{"compound": "Ag₂BaSe₄Ti", "space_group": "Ama2, orthorhombic", "method": "r2SCAN", "density [g/cc]": 5.27, "decomposition energy ΔE_d (compound minus competing phases) [meV per atom]": 46, "energy of cohesion [eV per atom]": 3.93}
{"compound": "SrCu2Cd(CN)4", "space_group": "Pm", "method": "r2SCAN", "density [g/cc]": 3.38, "energy of cohesion [eV per atom]": 5.04, "density of states at the Fermi level [per eV per atom]": 0.134}
{"compound": "BBeNTi", "space_group": "P3̄m1, trigonal", "method": "r2SCAN", "bulk modulus B [GPa]": 249}
{"compound": "Cl₂Pd", "space_group": "P4₂/nmc, tetragonal", "method": "r²SCAN+rVV10", "formation enthalpy [eV per atom]": -0.32, "lab value": "Cl2Pd (phase not stated): formation enthalpy -184 kJ/mol (298 K)"}
{"compound": "CrK₂Te₂", "space_group": "C2/m, monoclinic", "method": "r²SCAN+rVV10", "density [g/cc]": 3.61, "decomposition energy ΔE_d (compound minus competing phases) [meV per atom]": 47, "energy of cohesion [eV per atom]": 2.99}
{"compound": "BBiO₃", "space_group": "R3m, rhombohedral", "method": "r2SCAN", "computed band gap [eV]": 3.44}
{"compound": "RhZn₂", "space_group": "Cmcm, orthorhombic", "method": "PBE", "atomic volume [A^3/atom]": 13.9}
{"compound": "Ce₂Co₂In", "space_group": "P4/mbm, tetragonal", "system": "treated as non-magnetic", "method": "r2SCAN", "atomic volume [A^3/atom]": 19.4}